Simulation summary

1. gas-phase reaction ScCl2 → ScCl + Cl: PBE0-D3(BJ) interatomic distance from scandium to the chlorine atom of the leaving ligand in the reactant 2.284 Å, total Wiberg-Mayer bond order to the leaving ligand 0.89, reciprocal of the compliance constant of the bond that breaks 189 N/m, q_Bader(leaving ligand) in the reactant -0.73 e, unrelaxed electronic dissociation energy 501 kJ mol⁻¹